Calculated properties

PBEsol run on rock-salt rubidium fluoride, (001)-oriented surface, 8.6 Å film finished: VBM depth below vacuum = 5.77 eV
r2SCAN+D4 run on sodium bismuthide, (110) film, about 13 Å thick finished: VBM depth below vacuum = 3.49 eV
LDA run on HfSn3S8 in P-3m1, sheet, 3 layers finished: VBM depth below vacuum = 6.83 eV
HSE06@PBE run on BiTeCl in P63mc, sheet, 1 layer (remark: doubtful) finished: VBM depth below vacuum = 7.24 eV
r²SCAN run on YNbO4 in P21, (100) surface, 5.2 Å film finished: VBM depth below vacuum = 7.13 eV
HSE06@PBE run on red zinc diphosphide, (001)-oriented surface, 4.6 Å film finished: VBM depth below vacuum = 5.48 eV
TPSS run on Sc5InN6 in C2/m, (100)-oriented surface, 14.3 Å film finished: VBM depth below vacuum = 3.32 eV
r²SCAN run on Ga2TeSe in P3m1, sheet, 2 layers (remark: doubtful) finished: VBM depth below vacuum = 5.71 eV